Task: estimate the DFT (PBEsol) result for BaCuAgO2 in C2/c, No. 15.
Answer: volume per atom 17.0 Å³ per atom